DFT results

[DFT (PBEsol)] OsV3Hf2 in R-3m, no. 166: formation enthalpy = -0.3 eV per atom